First-principles data

crystal & space group & functional & calculated energy band gap [eV] \\
\hline
Al$_{4}$As$_{2}$GeSe & I$\bar{4}$2m & evGW0@r2SCAN & 2.00 \\